Computed values

| formula | symmetry | case | theory | remark | surface energy [J/m2] |
|---|---|---|---|---|---|
| beta-Nb2N | P-31m | (10-10) surface, 4.6 Å film | r²SCAN | doubtful: it includes the strain energy of another functional's geometry | 2.75 |